DFT results

| compound | space group | system | theory | remark | result |
|---|---|---|---|---|---|
| one-electron reduction of aqueous [MoO3F(H2O)]⁻, with uptake of H2O and one H⁺, to [MoOF(OH)3(H2O)]⁻ | - | - | LC-ωPBE-D3(BJ)/SMD//B3LYP-D4 with no outer waters | the same calculation in ωB97M-V/SMD missed its lab check; the method's mean absolute error on like measurements is 0.44 V | standard reduction potential vs. SHE 0.16 V |
| beta-gallium sesquioxide | C2/m, no. 12 | Pd_Ga, charge -1, spin 1, on the Ga site with 6 O at a mean 2.00 Å, about Cs symmetry, nucleus: O with 2 Ga at 1.80 to 1.89 Å and 1 Pd at 2.16 Å, 2.16 Å from the atom with the most spin, mean of 2 alike | r2SCAN on HSE06 geometries | - | ¹⁷O CQ 4.34 MHz; spin density integrated over the atom's Voronoi cell 0.108 electrons |
| bare buckled-dimer Ge(100)-p(2×2) surface | - | band of the rock of CH3 bonded to N (the highest in wavenumber of 4 such; one mode per cell) at the reacting site after the step SiMe3(NMe2) → SiMe3* + NMe2*, lateral cell size 1.3 nm² | DFT-PBEsol | the product may have lower forms | harmonic normal-mode frequency 1199 cm^-1 |
| clean Ti(0001) | - | ordered monolayer of the amine C6H7N (R-NH2 → RNH2*, R = phenyl), packing density 4.49 molecules/nm², 2 per supercell | BEEF-vdW on rev-vdW-DF2 geometries | not checked against measurements; r2SCAN+rVV10's magnetism here may be an artefact; not every molecule is bonded to the surface; a ring has leant over, and binds through its carbons; without spin, though the layer may be magnetic | SAM formation energy per molecule vs the unfunctionalized surface and gas-phase precursor (negative if exothermic) -1.53 eV |
| vanadium aluminium carbide (V2AlC) | P63/mmc, no. 194 | hafnium diffusion by exchange with a vacancy, substitutional on the Al site, paired with V_Al | PBEsol on r2SCAN geometries | not checked against measurements | vacancy–solute binding energy, positive for attraction 0.02 eV |
| monoclinic HfO2 | P21/c | C on O's site next to Ca on Hf's site, in its lowest form at each charge | DFT-r2SCAN | not checked against measurements | defect relaxation volume for q = 0 11.3 Å3 |
| tungsten(IV) selenide (WSe2) | P63/mmc, no. 194 | 2H phase, sheared along [1-100] on (0001), remaining stresses zero | r2SCAN+rVV10 | - | small-strain shear modulus 15.9 GPa |
| zinc-blende SiGe | F-43m | interstitial Zn, an ordered alloy, charge +1, spin 1/2, about Td symmetry, nucleus: Si with 4 Ge at 2.40 Å, 9.91 Å from the atom with the most spin, mean of 12 alike | r2SCAN on HSE06 geometries | the isotropic part lacks core polarization | ²⁹Si Fermi contact term -3.87 MHz; anisotropic ²⁹Si hyperfine constant b (A∥ = a + 2b) -0.43 MHz |
| α-cristobalite SiO2(101) surface with 4.9 single silanol groups per nm² | - | C atom (in C6H20InN3; bonded to 3 H and N; 1.2 Å above the adsorbate-free surface's top heavy atom) of reacted In(NMe2)3 (turned into C6H20InN3 (with H2 from the slab, on O)), θ = 0.61 nm⁻² | HSE06 ΔSCF on r2SCAN+rVV10 geometries | not checked against measurements; other products may be lower | core-level C 1s binding-energy shift (relative to C bonded to 3 H and N in gaseous In(NMe2)3) 0.10 eV |
| H2 adsorbed on Br-precovered Mo(321) with 7.2 Br atoms per nm² | - | simulation cell of 1.11 nm² in the surface plane | rev-vdW-DF2 | - | smallest bond length between H of the adsorbate and Mo of the surface 1.94 angstrom; H-H bond length of the adsorbed species 0.84 angstrom |
| the gas-phase ion-pair formation e⁻ + MnCp(CO)2(PH3) → Mn(CO)2(PH3)⁺ + Cp⁻ + e⁻ | - | - | PBE0-D3(BJ)//ωB97X-D3(BJ) | not checked against measurements; the double hybrid and the other functionals disagree | Eth (thermochemical, 0 K) 8.37 eV |
| reaction Ni(EtCp)2* → Ni(cyclo[C(CHCH3)CHCHCHCH])(EtCp)* + H* on Al/Ni-terminated NiAl(110) precovered with 1.8 CH3CH(CH2)CH3 per nm² | - | simulation cell of 1.64 nm² in the surface plane | optB88-vdW//rev-vdW-DF2 | the same calculation in rev-vdW-DF2 missed its lab check on clean surfaces' barriers; any barrier to entering the layer is left out | transition-state level on the energy profile, with the gas-phase reactant as zero -0.65 eV |